Simulation summary

Task: estimate the LDA result for monoclinic CdCu2SiSSe3 (space group Cm, monoclinic) (+1.6% uniaxial strain along [100]).
Answer: energy relative to the unstrained structure 1.316 meV per atom and tension-positive uniaxial stress 1.278 GPa

Q: What does r2SCAN+D3(BJ)+SOC give for orthorhombic bismuth oxysulphide (space group Pnnm, orthorhombic) (+1% uniaxial strain along [001])?
A: The energy relative to the unstrained structure is 0.697 meV per atom and the tension-positive uniaxial stress is 1.248 GPa.

Q: What does PET-MAD-S 1.6 (machine-learned potential) give for tetragonal AuAgRh2Hf8 (space group I4/mmm, tetragonal) (-2% biaxial strain in the (110) plane)?
A: The energy relative to the unstrained structure is 6.773 meV per atom and the direction-averaged in-plane stress σ_ip (positive for tension) is -2.834 GPa.

Task: estimate the r2SCAN result for tetragonal GeSi7 (space group P-4m2, tetragonal) (+3% biaxial strain in the (001) plane).
Answer: energy relative to the unstrained structure 19.42 meV per atom and direction-averaged in-plane stress σ_ip (positive for tension) 4.934 GPa

Q: What does WC give for zinc-blende BP (space group F-43m) (-2% uniaxial strain along [110])?
A: The energy relative to the unstrained structure is 6.093 meV per atom and the tension-positive uniaxial stress is -8.099 GPa.

Task: estimate the LDA result for monoclinic Ge2STe (space group Cm, monoclinic) (+1.5% biaxial strain in the (100) plane).
Answer: energy relative to the unstrained structure 3.196 meV per atom and direction-averaged in-plane stress σ_ip (positive for tension) 1.531 GPa

Q: What does optB88-vdW give for orthorhombic Ga3In2P2As3 (space group Imm2, orthorhombic) (+2% biaxial strain in the (001) plane)?
A: The energy relative to the unstrained structure is 5.473 meV per atom and the direction-averaged in-plane stress σ_ip (positive for tension) is 1.688 GPa.

Task: estimate the PET-MAD-S 1.6 (machine-learned potential) result for KTe (space group Pbam) (-2.4% biaxial strain in the (001) plane).
Answer: energy relative to the unstrained structure 4.722 meV per atom and direction-averaged in-plane stress σ_ip (positive for tension) -0.918 GPa

Q: What does r2SCAN give for monoclinic CdZn2HgSSe3 (space group Cm, monoclinic) (-1.5% biaxial strain in the (001) plane)?
A: The energy relative to the unstrained structure is 2.682 meV per atom and the direction-averaged in-plane stress σ_ip (positive for tension) is -1.163 GPa.

Q: What does SevenNet-l3i5+D3(BJ) (machine-learned potential) give for tetragonal FeK2GeTe4 (space group I-42m, tetragonal) (+1% uniaxial strain along [001])?
A: The energy relative to the unstrained structure is 0.329 meV per atom and the tension-positive uniaxial stress is 0.346 GPa.

Task: estimate the PET-OMAD-S (machine-learned potential) result for tetragonal GeSi3 (space group P-4m2, tetragonal) (+1.5% biaxial strain in the (001) plane, other dimensions held).
Answer: energy relative to the unstrained structure 5.275 meV per atom and direction-averaged in-plane stress σ_ip (positive for tension) 2.655 GPa

Task: estimate the SevenNet-l3i5 (machine-learned potential) result for Heusler SnPd2Hf (space group Fm-3m, cubic) (+1.6% biaxial strain in the (001) plane, other dimensions held).
Answer: energy relative to the unstrained structure 7.677 meV per atom and direction-averaged in-plane stress σ_ip (positive for tension) 4.106 GPa

Task: estimate the MACE-MPA-0 (machine-learned potential) result for scheelite-type calcium molybdenum oxide (+2% uniaxial strain along [001]).
Answer: energy relative to the unstrained structure 1.476 meV per atom and tension-positive uniaxial stress 1.695 GPa

Task: estimate the vdW-DF-C09 result for B1 cadmium(II) sulfide (+4.5% uniaxial strain along [001], other dimensions held).
Answer: energy relative to the unstrained structure 16.77 meV per atom and tension-positive uniaxial stress 5.465 GPa

Q: What does PET-OMat-S+D3(BJ) (machine-learned potential) give for Y2H2SeS3 (space group Pm) (+1.5% uniaxial strain along [010])?
A: The energy relative to the unstrained structure is 1.060 meV per atom and the tension-positive uniaxial stress is 1.053 GPa.

Task: estimate the rVV10 result for trigonal RuHfI6 (space group P-31m, trigonal) (+0.75% biaxial strain in the (0001) plane).
Answer: energy relative to the unstrained structure 0.380 meV per atom and direction-averaged in-plane stress σ_ip (positive for tension) 0.222 GPa

Task: estimate the r2SCAN result for Hg3ZnTe4 (space group Pm) (-3.6% uniaxial strain along [100]).
Answer: energy relative to the unstrained structure 8.546 meV per atom and tension-positive uniaxial stress -2.253 GPa

Task: estimate the PBEsol result for Be4Te3Se (space group Amm2) (+2% biaxial strain in the (010) plane).
Answer: energy relative to the unstrained structure 5.309 meV per atom and direction-averaged in-plane stress σ_ip (positive for tension) 1.925 GPa

Task: estimate the r2SCAN result for rhombohedral AlInPAs (space group R3m, rhombohedral) (+1% biaxial strain in the (0001) plane, other dimensions held).
Answer: energy relative to the unstrained structure 2.600 meV per atom and direction-averaged in-plane stress σ_ip (positive for tension) 1.706 GPa

Q: What does PBEsol+D3 give for wurtzite aluminium antimonide (+1.5% biaxial strain in the (0001) plane, other dimensions held)?
A: The energy relative to the unstrained structure is 4.943 meV per atom and the direction-averaged in-plane stress σ_ip (positive for tension) is 1.954 GPa.

Q: What does r2SCAN+rVV10 give for cristobalite-type aluminum orthophosphate (space group I-4, tetragonal) (-2% biaxial strain in the (001) plane)?
A: The energy relative to the unstrained structure is 1.828 meV per atom and the direction-averaged in-plane stress σ_ip (positive for tension) is -0.630 GPa.

Q: What does PBEsol give for KCd2InSe4 (space group I-42m) (+2% biaxial strain in the (001) plane) (remark: doubtful: it relaxed to a cell whose proportions differ from the given one's by over 8%)?
A: The energy relative to the unstrained structure is 0.827 meV per atom and the direction-averaged in-plane stress σ_ip (positive for tension) is 0.210 GPa.

Task: estimate the Stillinger-Weber (force field) result for orthorhombic Zn7CdSe2Te6 (space group Pmm2, orthorhombic) (+1.6% biaxial strain in the (010) plane, other dimensions held).
Answer: energy relative to the unstrained structure 5.695 meV per atom and direction-averaged in-plane stress σ_ip (positive for tension) 2.007 GPa

Task: estimate the MACE-MPA-0 (machine-learned potential) result for rhombohedral AlB6N4P3 (space group R3m, rhombohedral) (+3% biaxial strain in the (0001) plane).
Answer: energy relative to the unstrained structure 21.99 meV per atom and direction-averaged in-plane stress σ_ip (positive for tension) 12.50 GPa